We ran DFT-LDA on WReS4 (space group P-6m2) (at 4 GPa) and found that its density of states N(E) averaged over approximately E<sub>F</sub> ± 0.2 eV is 0.521 states/eV per atom and its maximum local spin moment is 0.000 μB. We ran r2SCAN meta-GGA on hexagonal close-packed La (+3% biaxial strain parallel to (0001), zero out-of-plane strain) and found that its density of states N(E) averaged over approximately E<sub>F</sub> ± 0.2 eV is 1.549 states/eV per atom. When Na2ScBiSb (space group P4/nmm) is calculated with WC, the density of states N(E) averaged over approximately E<sub>F</sub> ± 0.2 eV is 0.815 states/eV per atom. We ran rSCAN on tetragonal CsO<sub>2</sub> (external pressure of 2 GPa) and found that its density of states N(E) averaged over approximately E<sub>F</sub> ± 0.2 eV is 2.179 states/eV per atom and its mean Fermi speed is 1.033 10⁵ m/s. When Ag<sub>2</sub>Sn<sub>3</sub> (space group P-3m1, #164) (uniaxial strain ∥ [11-20]: -1%) is calculated with vdW-DF, the density of states N(E) averaged over approximately E<sub>F</sub> ± 0.2 eV is 0.442 states/eV per atom. When C<sub>4</sub>Nb<sub>3</sub>Zr<sub>3</sub> (space group P3m1, #156) (external pressure of 5 GPa) is calculated with DFT-LDA, the density of states N(E) averaged over approximately E<sub>F</sub> ± 0.2 eV is 0.518 states/eV per atom. When TiMoSeS (space group P3m1) (+1.5% uniaxial strain along [11-20]) is calculated with r2SCAN meta-GGA, the density of states N(E) averaged over approximately E<sub>F</sub> ± 0.2 eV is 0.675 states/eV per atom and the mean Fermi speed is 3.910 10⁵ m/s. When ordered NiGe<sub>0.25</sub>Si<sub>0.75</sub> (space group R3, #146) (+2.4% equibiaxial strain in (0001)) is calculated with DFT (PBEsol), the density of states N(E) averaged over approximately E<sub>F</sub> ± 0.2 eV is 0.365 states/eV per atom, the ΔE vs. the undeformed cell is 9.830 meV per atom and the average in-plane stress (σ<sub>xx</sub> + σ<sub>yy</sub>)/2 (tensile > 0) is 5.398 GPa. When AuLi2AsTe4 (space group P-42m) is calculated with PBE+D4, the density of states N(E) averaged over approximately E<sub>F</sub> ± 0.2 eV is 0.431 states/eV per atom. When BrMoP (space group P-6m2, #187) (external pressure of 3 GPa) is calculated with optB88-vdW, the density of states N(E) averaged over approximately E<sub>F</sub> ± 0.2 eV is 0.956 states/eV per atom. We ran DFT-LDA on AsFe (space group F-43m, #216) and found that its density of states N(E) averaged over approximately E<sub>F</sub> ± 0.2 eV is 0.804 states/eV per atom and its mean Fermi speed is 3.582 10⁵ m/s. We ran DFT-LDA on N<sub>3</sub>Ta<sub>2</sub>V (space group P-3m1, #164) (external pressure of 1.5 GPa) and found that its density of states N(E) averaged over approximately E<sub>F</sub> ± 0.2 eV is 0.548 states/eV per atom. We ran DFT (PBEsol) on delta′-NTi<sub>2</sub> (external pressure of 2.5 GPa) and found that its density of states N(E) averaged over approximately E<sub>F</sub> ± 0.2 eV is 0.417 states/eV per atom. We ran revTPSS on CuTi (space group Amm2, #38) (uniaxial strain ∥ [100]: -2%) and found that its density of states N(E) averaged over approximately E<sub>F</sub> ± 0.2 eV is 1.018 states/eV per atom. We ran DFT-LDA on ordered IrSi<sub>0.25</sub>Ge<sub>0.75</sub> (space group Pm, #6) and found that its density of states N(E) averaged over approximately E<sub>F</sub> ± 0.2 eV is 0.534 states/eV per atom. We ran DFT (PBEsol) on NbSi3C2Ge2 (space group P3m1) (at 15 GPa) and found that its density of states N(E) averaged over approximately E<sub>F</sub> ± 0.2 eV is 0.249 states/eV per atom.